Q: What does BEEF-vdW on rescaled rev-vdW-DF2 geometries give for Cu_Pd in Pd(111) (site depth 4.5 Å) (remark: the same calculation in rev-vdW-DF2 missed its lab check on pure metals)?
A: The substitutional formation energy E_form (Cu supplied by solid copper, Pd removed to solid palladium) is -0.27 eV.

Q: What does r²SCAN ΔSCF on r²SCAN+rVV10 geometries give for a C atom (in C6H17HfN2; bonded to 3 H and N; 3.2 Å above the adsorbate-free surface's top heavy atom) of the adsorbed product of the step O-Hf(NEtMe)3* + H2 → O-HfH(NEtMe)2* + HNEtMe (earlier: Hf(NEtMe)4 binds at O-H and loses NEtMe as HNEtMe) on (101) surface of α-cristobalite SiO2 with a single-silanol density of 4.9 nm⁻² (coverage 0.61 per nm²) (remark: its lab check passed, but had no case like this; the product may have lower forms)?
A: The C 1s BE (vs. E_vac of the adsorbate-free surface, one-point calibration to experiment) is 291.19 eV.

Q: What does RPBE on rescaled r²SCAN geometries give for an isolated [010] nanowire with a diameter of 0.58 nm, made of IrSi (Pnma, No. 62) (6 atoms per repeat, as Ir3Si3) (remark: its moments gain little, and may vanish with more k-points)?
A: The density of states at the Fermi level is 0.416 states/(eV atom).

Q: What does PBE0-D3(BJ)//ωB97X-D3(BJ) give for the appearance of O⁺ from gaseous MnOCl under electron impact (co-products: MnCl + 2 e⁻) (remark: not checked against measurements)?
A: The thermodynamic threshold (T = 0 K) is 17.77 eV.

Task: estimate the HSE06 hybrid DFT result for m-phase Hf0.5Zr0.5O2 (P21/c) containing calcium at 6.25% and niobium at 12.5% of all cations (stress-free, one quasi-random Hf13Zr13Nb4Ca2O64 cell) (remark: not checked against measurements).
Answer: mean electronic dielectric constant 4.48

Task: estimate the scalar-relativistic r²SCAN result for an isolated pair of neutral H and Pb atoms (lowest electronic state found, spin-unrestricted).
Answer: Nα − Nβ at R = 0.7 Å 3, Nα − Nβ at R = 0.8 Å 3, Nα − Nβ at R = 0.9 Å 1, Nα − Nβ at R = 1 Å 1, Nα − Nβ at R = 1.1 Å 1 and Nα − Nβ at R = 1.2 Å 1

Task: estimate the DFT (PBEsol) result for the F_i defect in sinoite (Si2N2O) (in the lowest form on its migration path) (remark: not checked against measurements).
Answer: relaxation volume in charge state -1 with the Fermi level at the valence band maximum 7.8 Å^3 and relaxation volume in charge state -1 with the Fermi level at the conduction band minimum -2.6 Å^3

Task: estimate the r2SCAN meta-GGA result for La-doped polar orthorhombic Hf0.5Zr0.5O2 (Pca2₁) with La on 6.25% of cation sites and charge-compensating vacancies on 1.56% of O sites ((001) film at -2% biaxial strain, one quasi-random Hf15Zr15La2O63 cell, uniform polarization reversal with the polar and spacer layers swapping roles) (remark: the same calculation in r2SCAN+rVV10 missed its lab check; real films switch at far lower fields).
Answer: intrinsic switching field from the maximum slope of the energy path, forward 11.3 MV/cm and backward-switching intrinsic Ec, from the steepest gradient of the energy–polarization path 4.6 MV/cm

Q: What does ωB97M-V//ωB97X-D3(BJ) give for the gas-phase dissociative ionization e⁻ + GaH2Et → GaH2 + C2H5⁺ + 2 e⁻ (remark: not checked against measurements)?
A: The thermodynamic threshold (T = 0 K) is 10.99 eV.

Q: What does r²SCAN+rVV10 give for a single Pb atom on unsupported graphene with a 5-7-7-5 Stone-Wales defect (at the transition state for passing through)?
A: The out-of-plane distance from the centre plane of the sheet is 0.18 Å, the Bader charge of Pb is 1.21 e, the Pb magnetic moment (Hirshfeld) is 0.00 Bohr magnetons, the total magnetization is 0 Bohr magnetons, the distance of closest approach between Pb and C atoms is 1.98 Å and the distortion energy of the sheet is 9.41 eV.

Q: What does r²SCAN-D4/SMD//B3LYP-D4 with no outer waters give for the aqueous equilibrium [In(SO4)(H2O)5]⁺ + SO4²⁻ ⇌ [In(SO4)2(H2O)4]⁻ + H2O (ligand, in any protonation state: sulfate) (remark: the same calculation in ωB97M-V/SMD missed its lab check; the method's mean absolute error on like measurements is 8.8 log units)?
A: The log10 of the stability constant at 25 °C is 14.4.

Task: estimate the HSE06 on r²SCAN geometries result for SiGe (F-43m) with Al on 3.12% of the Si sites (7.3×10²⁰ cm⁻³) (ordered alloy, periodic array of neutral dopants, at the undoped r2SCAN lattice, no spin-orbit coupling) (remark: this method missed its lab check).
Answer: optical mass m_opt of the pristine host in the rigid-band approximation (RBA) at equivalent hole doping 0.323 m₀ and unscreened plasma frequency ħω_p (rigid-band model of the undoped host, same hole density) 1.77 eV

Q: What does DFT-LDA give for the Ruddlesden-Popper phase Sr5Ti4O13 ((001) film at -3% biaxial strain, space group Ccce, the ideal Ruddlesden-Popper cell's axes a ≤ b) (remark: not checked against measurements)?
A: The a-axis lattice constant is 3.732 Å, the lattice constant b is 3.732 Å, the c lattice parameter is 36.473 Å, the formula-unit volume is 254.05 Å^3 and the avg. ∠M–X–M (X = anion linking MX₆ octahedra) is 166.8 deg.

Q: What does DFT (PBEsol) give for rock salt GaN with compensating vacancies on 2.08% of the cation sites and compensating vacancies on 2.08% of the N sites (stress-free, Ga47N47 cell)?
A: The a-axis lattice constant is 4.233 Å.

Task: estimate the r²SCAN+rVV10 result for a top Hf atom (originally bonded to 6 F) carrying 4 hfac (the surface has 4 F fewer) on HfF4 (amorphous) (1.39 nm² cell) (remark: a state may be metastable; crowded by its periodic images; one site of one small amorphous model).
Answer: Bader charge q of the hafnium atom 2.84 e, total Bader charge of the ligands -2.74 e, outward displacement of the Hf atom 2.83 Å, shortest surface bond of the Hf atom 2.20 Å and no. of Hf-surface bonds left 1

Q: What does r²SCAN+rVV10//rev-vdW-DF2 give for the reaction Mo(cyclo[C(CH2CH2)CHCHCHCH])(EtCp)* → Mo(EtCp)* + cyclo[C(CH2CH2)CHCHCHCH]* on Mo(110) (remark: this method puts whole depositions too far uphill)?
A: The reaction energy for separately adsorbed reactants and products is -0.12 eV.

Task: estimate the rev-vdW-DF2 result for Cl in place of one Co atom in the top plane of the Co/Si-terminated CoSi2(110) surface (Cl relaxes off the site) (remark: this method missed its lab check on pure metals).
Answer: energy to replace cobalt with chlorine, using ferromagnetic solid cobalt and gas-phase HCl minus ½ H2 as reservoirs 0.11 eV and energy of segregation from the corresponding site 3.8 Å deep to this site (negative if favorable) -3.59 eV

Q: What does ωB97M-V//r²SCAN+rVV10 give for the etch reaction InF3(s) + 3 HCOOH(g) → In(HCOO)3(g) + 3 HF(g) of InF3 (bulk) (R-3c) (remark: only r2SCAN+rVV10 has a lab check's verdict)?
A: The energy of the overall reaction per atom removed is 2.08 eV.

Q: What does HSE06 hybrid DFT give for an interstitial H atom close to the interface between Al2O3 and 4H-SiC(0001) (3.7 Å into the amorphous Al2O3 from interface 1, the Si face, (0001), of 4H-SiC against Al2O3, bonded to 1 O at charge +1, bonded to 2 Al at charge -1) (remark: one site in one model; its depth differs with its charge)?
A: The net spin magnetic moment in charge state -1 is 0.00 Bohr magnetons, the H–Al bond length, the shortest bond of the H atom, in charge state -1 is 1.706 Å and the Q(H) from IAO analysis, charge state -1 is -0.28 e.

Q: What does harmonic transition-state theory on optB88-vdW//rev-vdW-DF2 give for the decomposition of adsorbed BN(C(CH3)(NCH3))(CH3) to adsorbed Me-amd and an adsorbed boron atom on Cu(111) (Me-amd: N,N'-dimethylacetamidinate) (remark: the same calculation in rev-vdW-DF2 missed its lab check on barriers)?
A: The lg(k_fwd/s⁻¹) at 200 °C is -10.0, the lg(k_fwd/s⁻¹) at 300 °C is -6.1, the lg(k_fwd/s⁻¹) at 400 °C is -3.4 and the log10 of the reverse rate constant in s⁻¹ at 300 °C, per site at unit coverages is 10.2.

Task: estimate the DFT-LDA result for wurtzite AlN with Li on 8.33% of the cation sites and Ti on 16.7% of the cation sites (stress-free, one quasi-random Al36Ti8Li4N48 cell) (remark: not checked against measurements).
Answer: a-axis lattice constant 3.141 Å and c-axis lattice constant 4.909 Å

Q: What does HSE06 hybrid DFT give for the Ta_Al defect in Al7BN8 (Cm, No. 8) (an ordered alloy, on the 4b site with 4 N neighbours at a mean 1.90 Å)?
A: The emission FWHM at 300 K for hole capture in charge state +1 is 0.76 eV.

Q: What does DD-PBE0 on r²SCAN geometries give for an extra Sc atom in amorphous Si3N4 (mean over cells' lowest sites) (remark: not checked against measurements; a learned potential made the glass; the guest binds to a flaw of the glass in some cells)?
A: The (3+/+) level relative to the valence band maximum is 1.90 eV.

Task: estimate the r²SCAN-D4//ωB97X-D3(BJ) result for the dissociative attachment of a free electron to BBrI (gas phase, products BBr⁻ and I) (remark: not checked against measurements).
Answer: thermodynamic threshold (T = 0 K) 1.97 eV

Task: estimate the r²SCAN+rVV10 result for tetragonal (P42/nmc) HfO2 with Al on 6.25% of the cation sites and Ta on 6.25% of the cation sites (clamped to the polar phase's (001) plane at +2% biaxial strain, in its own lowest orientation, one quasi-random Hf28Al2Ta2O64 cell) (remark: the tetragonal cell is distorted, and is tetragonal only on average).
Answer: density 9.833 g/cm³ and effective frequency of the polar lattice vibrations 237 cm^-1

Q: What does r²SCAN+rVV10//PBE0-D3(BJ) give for the gas-phase reaction SiBrI3 → SiI3 + Br (remark: not checked against measurements)?
A: The heat of reaction, ΔH, at 298 K is 335.3 kJ/mol.

Task: estimate the DFT (PBEsol) result for In-doped wurtzite GaN with In on 16.7% of cation sites ((0001) film at 0% biaxial strain, one quasi-random Ga40In8N48 cell) (remark: not checked against measurements).
Answer: ε⊥(0) relative to c at fixed strain 10.78 and static relative permittivity εr along c at constant strain 11.96

Q: What does ωB97M-V//ωB97X-D3(BJ) give for the gas-phase dissociation GeMe2F⁺ → GeMe2⁺ + F (remark: not checked against measurements)?
A: The dissociation energy D_0 is 5.15 eV.

Q: What does r2SCAN meta-GGA give for F interstitial in amorphous In-Zn-O (In:Zn = 2:1) (charge -1, as a fluoride ion, with F bonded to In at 2.08 Å, In at 2.10 Å) (remark: a learned potential made the glass)?
A: The highest defect-mode frequency in the harmonic, fixed-host approximation is 507 cm^-1 and the QTAIM charge of that F atom is -0.80 e.

Q: What does HSE06 on r²SCAN geometries give for an O atom (bonded to 3 In and 1 Zn; 3.18 Å from the defect) at an O vacancy holding two H (charge 0; as two H on metals; the missing O was bonded to 1 Ga and 3 Zn; nearest metals Zn at 1.7 Å, Zn at 1.9 Å, Zn at 2.5 Å, Ga at 3.1 Å and In at 3.4 Å) in InGaZnO4 in the amorphous state (remark: such values missed their lab check; a learned potential made the glass)?
A: The nuclear quadrupole coupling constant C_Q of ¹⁷O is -3.40 MHz.

Task: estimate the DFT (PBEsol) result for the band of the Si-O stretch of OH bonded to Si (mixed with the antisymmetric Si-N stretch of NH bonded to two Si; motion of the slab's own bonds; 15 modes per cell) on β-Si3N4(0001) with surface densities of 6.0 nm⁻² for OH and 6.0 nm⁻² for NH (1.5 nm² cell) (remark: not checked against measurements; rough, from few k-points).
Answer: IR intensity per cell summed over both in-plane directions 4400 km/mol

Q: What does B3LYP-D4/C-PCM give for the sixth transition state in the aqueous cleavage of the Si-N bond of Si(NH2)3-N(SiH3)2 (a cluster model of silicon nitride) by HF with H3O⁺ (3 further explicit waters, etchant at 1 mol/L, its parts already together, associative path; at this point: Si-N breaks)?
A: The interatomic distance r(Si-N) for the bond to the departing group is 2.469 Å and the magnitude of the unstable-mode frequency is 116 cm^-1.